Mg3Si2 in P43212, (100) surface, 5.2 Å film; r²SCAN; work function: 3.8 eV